Sr2PtH4 in I4/mmm, no. 139, point defect V_Sr[0], vs. pure elements, 35 atoms/cell / r²SCAN / formation energy E_f 5.9 eV
V4GeSiN2 in P-6m2, neutral He interstitial, 32-atom cell, from the pure elements / r²SCAN / formation energy E_f 4.7 eV
Pb8S3SeTe4 in R-3m, neutral Se-on-S antisite, 32-atom cell, from the pure elements / HSE06 / formation energy E_f -0.1 eV
La3Rh9B2Ge in P-3m1, no. 164, point defect B_i[0], vs. pure elements, 30 atoms/cell / mBEEF (remark: doubtful: it includes the strain energy of another functional's geometry) / formation energy E_f 0.4 eV
Fe2SSe in P4mm, no. 99, point defect V_Fe[0], vs. pure elements, 32 atoms/cell / rVV10 (remark: doubtful) / formation energy E_f 0.3 eV
Ca3MgO4 in P4/mmm, no. 123, point defect V_Ca[0] (site 2 of 2), vs. pure elements, 32 atoms/cell / HSE06 (remark: doubtful: it includes the strain energy of another functional's geometry) / formation energy E_f 9.5 eV
LiAg3Br4 in I-42m, no. 121, point defect V_Ag[0] (site 2 of 2), vs. pure elements, 32 atoms/cell / r²SCAN / formation energy E_f 1.2 eV
GaAl2As3 in Cmc21, neutral As vacancy (next to 3 Al and 1 Ga), 72-atom cell, from the pure elements / PBEsol (remark: doubtful) / formation energy E_f 3.6 eV
Mg3Ag4Al in R-3m, no. 166, point defect V_Ag[0] (14-fold site), vs. pure elements, 32 atoms/cell / SOGGA (remark: doubtful: it includes the strain energy of another functional's geometry) / formation energy E_f 1.0 eV
YPt2Cu in P4/mmm, no. 123, point defect H_i[0], vs. pure elements, 32 atoms/cell / HSE06 (remark: doubtful: it includes the strain energy of another functional's geometry) / formation energy E_f 0.6 eV
Mg4AgIn5 in P4/mmm, no. 123, point defect V_Mg[0] (site 1 of 2), vs. pure elements, 40 atoms/cell / r²SCAN / formation energy E_f 0.5 eV
NaBaTa2O6 in Cmmm, neutral O vacancy (site 2 of 2), 30-atom cell, from the pure elements / HSE06 (remark: doubtful: it includes the strain energy of another functional's geometry) / formation energy E_f 6.8 eV
Au4In3Sn2Sb in P3m1, no. 156, point defect V_In[0] (site 1 of 3), vs. pure elements, 30 atoms/cell / MS-B86bl (remark: doubtful: it includes the strain energy of another functional's geometry) / formation energy E_f 0.8 eV
H2MnAsO5 in C2/c, neutral O vacancy (next to 1 As and 1 Mn), 36-atom cell, from the pure elements / r²SCAN (remark: not the ground state) / formation energy E_f 2.7 eV
Ag3Al5 in P2/m, no. 10, point defect Ag_Al[0] (next to 3 Ag and 9 Al), supercell size: 32 atoms, chemical potential limit: Ag-rich / r²SCAN / formation energy E_f 0.1 eV
RbAgZnS2 in Cmme, neutral S-on-Ag antisite, 40-atom cell, from the pure elements / optB88-vdW (remark: doubtful: it includes the strain energy of another functional's geometry) / formation energy E_f 0.7 eV
Hf2Zr3N5 in I4/mmm, no. 139, point defect V_N[0] (next to 1 Hf and 5 Zr), vs. pure elements, 50 atoms/cell / HSE06 (remark: doubtful: it includes the strain energy of another functional's geometry) / formation energy E_f 3.2 eV
Ca2AgIn in Fm-3m, neutral Ag-on-In antisite, 32-atom cell, from the pure elements / PET-MAD-S 1.6 (machine-learned potential) / formation energy E_f 0.5 eV
Y5RuIn4 in P4/mmm, no. 123, point defect V_In[0] (12-fold site), vs. pure elements, 40 atoms/cell / MACE-MPA-0 (machine-learned potential) / formation energy E_f 1.7 eV
CaLa6Te8 in I4/mmm, no. 139, point defect H_i[0], vs. pure elements, 30 atoms/cell / LDA (remark: doubtful: it includes the strain energy of another functional's geometry) / formation energy E_f -0.2 eV
CdAs2 in Pna21, neutral Cd vacancy, 24-atom cell, Cd-rich / PBEsol+D3(BJ) (remark: doubtful: it includes the strain energy of another functional's geometry) / formation energy E_f 2.4 eV
K2TiNbO6 in P4mm, no. 99, point defect V_K[0] (site 1 of 2), vs. pure elements, 30 atoms/cell / r²SCAN / formation energy E_f 5.0 eV
Ti8AlC4 in I4/m, no. 87, point defect V_Ti[0] (site 1 of 2), vs. pure elements, 26 atoms/cell / PBEsol / formation energy E_f 4.7 eV
Cs2TeO2F4 in C2/m, no. 12, point defect V_Cs[0], vs. pure elements, 36 atoms/cell / r2SCAN+rVV10 (remark: doubtful: it includes the strain energy of another functional's geometry) / formation energy E_f 6.3 eV
MgCd3SeTe3 in R3m, neutral Se vacancy, 32-atom cell, from the pure elements / PBEsol / formation energy E_f 3.3 eV
TiRh4Al3 in P4/mmm, no. 123, point defect V_Rh[0], vs. pure elements, 32 atoms/cell / PBEsol / formation energy E_f 1.8 eV
Si4GeSn3 in Amm2, no. 38, point defect V_Ge[0], vs. pure elements, 32 atoms/cell / LDA (remark: doubtful: it includes the strain energy of another functional's geometry) / formation energy E_f 1.8 eV
Cu2MnGeSe4 in I-42m, neutral Se-on-Ge antisite, 32-atom cell, from the pure elements / r²SCAN / formation energy E_f 2.2 eV
MgRh2Pt in P4/mmm, neutral Mg vacancy, 32-atom cell, from the pure elements / PBEsol / formation energy E_f 3.2 eV
BaO2 in Cmce, no. 64, point defect V_Ba[0] (site 2 of 2), supercell size: 24 atoms, chemical potential limit: O-rich / SevenNet-0 (machine-learned potential) / formation energy E_f 0.2 eV
MgLa2FeO6 in R-3, no. 148, point defect Fe_Mg[0], vs. pure elements, 40 atoms/cell / HSE06 (remark: doubtful: it includes the strain energy of another functional's geometry) / formation energy E_f 2.1 eV
TiRhCuAl in F-43m, neutral Al-on-Ti antisite, 32-atom cell, from the pure elements / HSE06 (remark: doubtful: it includes the strain energy of another functional's geometry) / formation energy E_f 0.0 eV